{"compound": "PdZn16Zr2", "space_group": "R3m", "method": "r2SCAN", "plasma energy [eV]": 3.77, "RMS Fermi velocity [×10⁵ m/s]": 5.42, "interconnect figure of merit ρλ [×10⁻¹⁶ Ω m²]": 19.8, "minimum unscreened plasma frequency [eV]": 3.71, "ω_p,max [eV]": 3.80, "ρ × λ (best axis) [×10⁻¹⁶ Ω m²]": 19.1}
{"compound": "Mo6TiV12", "space_group": "P-1", "method": "r2SCAN", "per-atom electron population of the occupied Ti(3d) states": 2.9, "occupied Ti 3d band center relative to the Fermi level [eV]": -1.43, "per-atom electron population of the occupied V(3d) states": 3.9, "occupied V 3d band center relative to the Fermi level [eV]": -1.43, "per-atom electron population of the occupied Mo(4d) states": 5.4, "occupied Mo 4d band center relative to the Fermi level [eV]": -2.25}
{"compound": "O2SeTl6", "space_group": "P31m", "method": "r²SCAN+rVV10", "mean Bader basin volume V_Bader of Tl [Å³]": 28.9, "mean Bader basin volume V_Bader of O [Å³]": 13.6, "mean Bader basin volume V_Bader of Se [Å³]": 30.0}
{"compound": "C13H12O2", "space_group": "P-1", "method": "r²SCAN+rVV10", "electron effective mass m_n* (density of states) [m_0]": 3.7, "effective density of states in the conduction band at 300 K [per cm³]": 1.8e+20, "splitting between the lowest and second-lowest conduction bands [eV]": 0.35, "m_h [m_0]": 1.8, "valence band DOS mass [m_0]": 2.4, "effective DOS N_v (T = 300 K) [per cm³]": 9.1e+19}
{"compound": "CoCuMg14O16", "space_group": "Pmmm", "method": "r²SCAN+U", "m*_h,a [m_0]": 2.0, "m_h* along b [m_0]": 19, "c-axis hole effective mass [m_0]": 34}
{"compound": "kamchatkite ClCu3KO9S2", "space_group": "Pnma", "method": "r²SCAN+U", "calculated smallest direct gap [eV]": 2.07}
{"compound": "GdPt2InSi", "space_group": "P4/nmm", "method": "r2SCAN", "per-atom electron population of the occupied Gd(5d) states": 2.0, "occupied Gd 5d band center relative to the Fermi level [eV]": -2.88, "per-atom electron population of the occupied Gd(4f) states": 7.1, "occupied Gd 4f band center relative to the Fermi level [eV]": -5.66, "per-atom electron population of the occupied Pt(5d) states": 9.0, "occupied Pt 5d band center relative to the Fermi level [eV]": -3.96}
{"compound": "TaW7", "space_group": "P4/mmm", "method": "r2SCAN", "per-atom electron population of the occupied Ta(5d) states": 4.0, "occupied Ta 5d band center relative to the Fermi level [eV]": -2.77, "per-atom electron population of the occupied W(5d) states": 4.9, "occupied W 5d band center relative to the Fermi level [eV]": -2.98}
{"compound": "C3Cr2Ga3Mn4", "space_group": "C2/c", "method": "r2SCAN", "V/N [Å^3/atom]": 11.7}
{"compound": "RhSc4Zn3", "space_group": "Pmmm", "method": "r2SCAN", "calculated bandgap energy [eV]": 0.00}
{"compound": "MgSnP", "space_group": "C2/m", "method": "r²SCAN+rVV10", "principal component of the electric field gradient at the phosphorus site [×10²¹ V/m²]": 7.62, "EFG asymmetry (P)": 0.01}
{"compound": "AuGaLi2", "space_group": "F-43m", "method": "r2SCAN", "bulk modulus K [GPa]": 69}
{"compound": "C14H17ClO3S", "space_group": "P21", "method": "r²SCAN+rVV10", "shortest H–O bond length [Å]": 0.98, "shortest C–H bond length [Å]": 1.08, "shortest C–O bond length [Å]": 1.21, "C–C nearest-neighbor distance [Å]": 1.39, "shortest C–S bond length [Å]": 1.78, "shortest C–Cl bond length [Å]": 1.80}
{"compound": "Hf8InPd3", "space_group": "P4/mmm", "method": "r2SCAN", "calculated bandgap energy [eV]": 0.00}
{"compound": "Sr3Sn2N2", "space_group": "I4/mmm", "method": "r2SCAN", "Im ε_inter at ħω = 0.5 eV": 18, "Im ε_inter at ħω = 0.75 eV": 14, "Im ε_inter at ħω = 1 eV": 11, "Im ε_inter at ħω = 1.25 eV": 5.4, "Im ε_inter at ħω = 1.5 eV": 3.4, "Im ε_inter at ħω = 2 eV": 3.5}
{"compound": "Pb2PtO4", "space_group": "Pbam", "method": "r2SCAN", "electron effective mass m* [m_0]": 0.35}
{"compound": "Br4CsFeRb", "space_group": "P-1", "method": "r²SCAN+U+rVV10", "size of the Rb NMR quadrupolar coupling C_Q [MHz]": 8.64, "highest zero-field quadrupole resonance frequency of the Rb nuclei [MHz]": 4.92, "principal component of the electric field gradient at the iron site [×10²¹ V/m²]": 19.1, "EFG asymmetry (Fe)": 0.11}
{"compound": "O6PaPb2Rb3", "space_group": "P-3m1", "method": "r2SCAN", "ab-plane hole mass [m_0]": 2.3, "c-axis hole effective mass [m_0]": 1.4}
{"compound": "Mg2PtZn", "space_group": "Cmcm", "method": "r2SCAN", "absorption cross section per particle volume (C_abs/V) for a small sphere immersed in water, 400 to 700 nm [μm²/μm³]": 19, "absorption cross section per particle volume (C_abs/V) for a small sphere immersed in water, 700 to 1350 nm [μm²/μm³]": 4.7}
{"compound": "As2Cs3KO5", "space_group": "Cm", "method": "r2SCAN", "energy above the hull (EAH) [meV atom⁻¹]": 57, "atomisation energy per atom [eV/atom]": 3.76, "theoretical density [g/cm3]": 4.16}
{"compound": "BiCl6Cr", "space_group": "C2", "method": "r²SCAN+U+rVV10", "calculated bandgap energy [eV]": 2.50}
{"compound": "AlNiPd2", "space_group": "I4/mmm", "method": "r2SCAN", "L* value": 80, "redness (a*)": 1, "b* coordinate in CIELAB colour space": 2, "CIE 1976 a,b chroma": 2}
{"compound": "C6H16AuBF4N4", "space_group": "C2/c", "method": "r²SCAN+rVV10", "electron effective mass m* [m_0]": 0.78}
{"compound": "CrKP2S3Se4", "space_group": "C2", "method": "HSE06", "calculated bandgap energy [eV]": 2.62}